{"formula": "Na4ThSe4", "sg": "C2/m, monoclinic", "xc": "r2SCAN+rVV10", "mean net atomic charge of Na from Bader analysis [e]": 0.85, "mean net atomic charge of Th from Bader analysis [e]": 2.25, "mean net atomic charge of Se from Bader analysis [e]": -1.41}
{"formula": "SrIn2S4", "sg": "Fddd", "xc": "r2SCAN+rVV10", "mean net atomic charge of Sr from Bader analysis [e]": 1.59, "mean net atomic charge of In from Bader analysis [e]": 1.34, "mean net atomic charge of S from Bader analysis [e]": -1.06}
{"formula": "FeZrI6", "sg": "P-31m, trigonal", "xc": "r2SCAN+U+rVV10", "mean net atomic charge of Fe from Bader analysis [e]": 1.02, "mean net atomic charge of Zr from Bader analysis [e]": 2.02, "mean net atomic charge of I from Bader analysis [e]": -0.51}
{"formula": "Ti2FeRh5B2", "sg": "P4/mbm, tetragonal", "xc": "r2SCAN", "mean net atomic charge of Ti from Bader analysis [e]": 1.54, "mean net atomic charge of Fe from Bader analysis [e]": 0.59, "mean net atomic charge of Rh from Bader analysis [e]": -0.70, "mean net atomic charge of B from Bader analysis [e]": -0.08}